Within PBEsol, tetragonal KNbO3 (No. 99) is found to have a calculated smallest direct gap of 2.410 eV.